Simulation summary

[the Wannier-Mott model (on r²SCAN's masses and permittivity)] MgCdSiSe4 (space group I-4, no. 82) (remark: by the Wannier-Mott model): calculated binding energy of the exciton associated with the optical gap = 0.06 eV
[the Wannier-Mott model (on r²SCAN's masses and permittivity)] K2Ge2O3 (space group I213) (remark: by the Wannier-Mott model): calculated binding energy of the exciton associated with the optical gap = 0.17 eV